Compound; Space group; Theory; ΔEf [eV per atom]
HfTaZr; #156; PET-MAD-S 1.6 (machine-learned potential); 0.12